1. Mg₃SSe₂ in I4̄m2, #119, Sb_Se center, 10% Sb: PBE M_tot per cell 0.999 Bohr magnetons, largest atomic spin magnetic moment 0.261 Bohr magnetons
2. α-Si₃N₄ in P31c, #159, C_N center (site 2 of 4), 1 in 16: HSE06 (remark: doubtful) M_tot per cell 0.000 Bohr magnetons, largest atomic spin magnetic moment 0.000 Bohr magnetons
3. PbS, free-standing 2D crystal: PBEsol conduction band minimum below the vacuum level 2.9 eV
4. AlInO₃ in R3c, #161, neutral V_In center, 40-atom cell: PBEsol M_tot per cell 3 Bohr magnetons, largest atomic spin magnetic moment 0.378 Bohr magnetons
5. FeCoNi in I4mm, (100) surface, 6.1 Å film: PBEsol workfunction 4.5 eV
6. Si₃Ge₂Sn in Imm2, #44, neutral V_Si center (site 3 of 3), 30-atom cell: PBEsol average displacement of first-nearest-neighbor atoms away from the defect site -0.466 Å, maximum host-atom displacement 1.778 Å
7. Mo₂N in R3̄m, #166, (101̄1) face, 12.2 Å film: PBE calculated bandgap 0.0 eV [experimental value: bulk Mo2N (phase not stated): band gap = 0 eV (a metal, no gap)]
8. GeSi5N8 in Pm, O substituting for N (site 5 of 8), 1 in 16: PBEsol lattice parameter a 7.700 Å, unit-cell edge length b 2.951 Å, cell parameter along the c axis 7.733 Å, mean dopant–neighbour distance over the 3 closest atoms 1.835 Å, change in cell volume per atom 1.128 %